r²SCAN gives ScLiP2O7 (space group P2_1, no. 4) (600 K) a median free path (heat carriers) of 15 nm, a median speed (heat carriers) of 3.4 km/s and a median lifetime (heat carriers) of 3.8 ps. r²SCAN gives ZnPr2BaS5 (space group I4/mcm, no. 140) (300 K) a median free path (heat carriers) of 18 nm, a median speed (heat carriers) of 2.4 km/s and a median lifetime (heat carriers) of 6.6 ps.